{"compound": "zincblende CdO (1 1 0)", "system": "9.0 Å film", "method": "PBE+D3", "remark": "doubtful: it includes the strain energy of another functional's geometry", "specific surface energy [J/m2]": 0.98, "experimental value": "CdO (Fm-3m): mean surface energy = 0.5 J/m² (rough surface enthalpy from heat of dissolution of powder, heat of solution calorimetry)"}
{"compound": "L12 Pd₃Fe (1 1 1)", "system": "4.5 Å film", "method": "LDA (VWN)", "remark": "doubtful: it includes the strain energy of another functional's geometry", "specific surface energy [J/m2]": 1.92}
{"compound": "MnP-type NiGe (1 0 0)", "system": "10.6 Å film", "method": "r²SCAN+rVV10", "specific surface energy [J/m2]": 2.24}
{"compound": "trigonal ordered In₀.₅Ga₀.₂₅Al₀.₂₅P (112̄0)", "space_group": "No. 156", "system": "10.1 Å film", "method": "LDA", "remark": "doubtful: it includes the strain energy of another functional's geometry", "specific surface energy [J/m2]": 0.78}
{"compound": "rhombohedral PbCdTe₂ (lead cadmium telluride)", "space_group": "No. 166", "system": "(112̄0) slab, 8.7 Å film", "method": "SevenNet-0 (machine-learned potential)", "specific surface energy [J/m2]": 0.11}
{"compound": "cubic KTl₂Bi intermetallic", "space_group": "No. 225", "system": "(1 1 0) slab, 11.5 Å film", "method": "PBE+D3", "remark": "doubtful: it includes the strain energy of another functional's geometry", "specific surface energy [J/m2]": 0.38}
{"compound": "WC-type NbN (112̄0)", "system": "10.3 Å film", "method": "PBE", "remark": "doubtful: it includes the strain energy of another functional's geometry", "specific surface energy [J/m2]": 2.88}
{"compound": "orthorhombic CoNiSi₂ (cobalt nickel silicide)", "space_group": "No. 31", "system": "(0 1 0) slab, 15.4 Å film", "method": "WC", "specific surface energy [J/m2]": 2.99}
{"compound": "orthorhombic InGaAlSb₃ (indium gallium aluminum antimonide)", "space_group": "No. 44", "system": "(1 0 0) slab, 4.4 Å film", "method": "PBEsol", "specific surface energy [J/m2]": 0.46}
{"compound": "CdHgTe2", "space_group": "P3m1", "system": "(11-20) surface, 9.2 Å film", "method": "PET-OMat-S (machine-learned potential)", "specific surface energy [J/m2]": 0.11}
{"compound": "zincblende InN (1 1 0)", "system": "10.6 Å film", "method": "BLYP", "specific surface energy [J/m2]": 1.08}
{"compound": "rhombohedral CaGa₂Sb₂ (calcium gallium antimonide)", "space_group": "No. 166", "system": "(112̄0) slab, 6.5 Å film", "method": "rSCAN", "remark": "doubtful: it includes the strain energy of another functional's geometry", "specific surface energy [J/m2]": 0.69}
{"compound": "Li2MnO2", "space_group": "P-3m1", "system": "(0001) surface, 15.7 Å film", "method": "PBE", "remark": "doubtful: it includes the strain energy of another functional's geometry", "specific surface energy [J/m2]": 0.36}
{"compound": "orthorhombic CoNi intermetallic", "space_group": "No. 59", "system": "(0 0 1) slab, 8.5 Å film", "method": "MEAM (force field)", "specific surface energy [J/m2]": 2.39}
{"compound": "Mg4ZnO5", "space_group": "C2/m", "system": "(100) surface, 12.9 Å film", "method": "PBEsol", "specific surface energy [J/m2]": 3.08}
{"compound": "monoclinic ordered GeS₀.₅Te₀.₅ (0 1 0)", "space_group": "No. 8", "system": "6.0 Å film", "method": "PET-MAD-S 1.6 (machine-learned potential)", "specific surface energy [J/m2]": 0.39}